According to r2SCAN+rVV10, an unsupported (100) nanosheet comprising 6 cationic layers of antipolar Pbca-Hf₀.₅Zr₀.₅O₂ (Miller indices for a 10.0 × 5.2 × 5.1 Å cell, alternating Hf and Zr planes, 1 × (3 O → 2 N) per face per 27 Å² cell) (remark: not checked against measurements) has an expansion (+) or contraction (−) of the 1–2 cation layer spacing relative to bulk (numbering starts at the face with the higher vacuum level) of -0.8 %, an expansion (+) or contraction (−) of the 2–3 cation layer spacing relative to bulk (numbering starts at the face with the higher vacuum level) of -0.7 %, an expansion (+) or contraction (−) of the 3–4 cation layer spacing relative to bulk (numbering starts at the face with the higher vacuum level) of 0.0 %, an expansion (+) or contraction (−) of the 4–5 cation layer spacing relative to bulk (numbering starts at the face with the higher vacuum level) of -0.4 % and an expansion (+) or contraction (−) of the 5–6 cation layer spacing relative to bulk (numbering starts at the face with the higher vacuum level) of -8.7 %.